Simulation summary

Crystal, Space group, Case, Method, Median free path (heat carriers) [nm], Median speed (heat carriers) [km/s], Median lifetime (heat carriers) [ps]
monoclinic CaMgTe2O6, C2/c, calculated at 300 K, r²SCAN, 5.2, 1.8, 3.3
trigonal AlGeTe3, P-31m, calculated at 600 K, r2SCAN+rVV10, 20, 2.0, 9.0
MnP-type NiSi, Pnma, at 300 K, r²SCAN, 33, 3.9, 7.5
Ba3In2As4, C2/c, at 600 K, r2SCAN+rVV10, 14, 1.8, 6.9
BaP3, P21/c, at 300 K, r2SCAN+rVV10, 27, 2.2, 11
orthorhombic GaBiO3, Pcca, calculated at 600 K, r²SCAN, 4.5, 2.0, 2.9
monoclinic strontium peroxide, C2/c, calculated at 300 K, r²SCAN, 13, 2.8, 4.5
rhombohedral MnGeSe3, R-3, calculated at 600 K, r2SCAN+rVV10, 17, 2.0, 7.1
rhombohedral CaPdC2O6, R-3, calculated at 600 K, r²SCAN, 13, 3.2, 3.5
InBi, P4/nmm, at 300 K, r2SCAN+rVV10, 15, 1.1, 13
SrZr3O4F6, Fm-3m, at 300 K, r²SCAN, 18, 3.0, 5.3
monoclinic strontium dialuminate, C2/c, calculated at 300 K, r²SCAN, 51, 3.4, 12
CrF3, R-3c, at 300 K, r2SCAN+U, 35, 3.7, 8.1
orthorhombic SnNiZnO4, Imma, calculated at 600 K, r2SCAN+U, 90, 3.4, 20
Ba2ScHO3, I4mm, at 300 K, r²SCAN, 59, 2.7, 21
rhombohedral TlNaO2, R-3m, calculated at 300 K, r²SCAN, 20, 2.4, 7.0